Computed values

reaction Ti(CH3CH(CH3)O)2* → Ti(CH3CH(CH3)O)(CH3C(CH3)O)* + H* on Si/Ti-terminated C54-TiSi2(131) (axes a < b < c) / optB88-vdW//rev-vdW-DF2 (remark: this method puts whole depositions too far uphill) / reaction energy at infinite separation of the adsorbed species: 0.43 eV